{"compound": "Ir1 Ru1", "space_group": "P-6m2, #187", "system": "(0001) in-plane biaxial strain of -3.6%, no out-of-plane cell relaxation", "method": "TPSS", "density of states within about 0.2 eV of the Fermi level [states/eV per atom]": 0.915, "mean Fermi velocity [10⁵ m/s]": 5.583}